First-principles data

MgGeN2 (R3m), +1% biaxial strain in the (10-10) plane by r2SCAN -> c-axis length 16.31 Å, density ρ 4.290 g/cm^3, average nearest-neighbor distance ⟨d_NN⟩ 1.876 Å, distance from germanium to the closest atom in its first coordination shell 1.761 Å, longest Ge bond length in the first coordination shell 1.761 Å, strain perpendicular to the (10-10) plane -0.631 %; vs experiment: unstrained MgGeN2 (Pna21): density = 4.41 g/cm³ (X-ray density, X-ray powder diffraction)
Cs₂MgI₂Cl₂ (I4/mmm), ε_[100] = -2.25%, uniaxial by r2SCAN -> c-axis length 18.59 Å, density ρ 3.923 g/cm^3, average nearest-neighbor distance ⟨d_NN⟩ 2.975 Å, distance from chlorine to the closest atom in its first coordination shell 2.598 Å, longest Cl bond length in the first coordination shell 2.693 Å, ⟨ε_⊥⟩ 0.787 %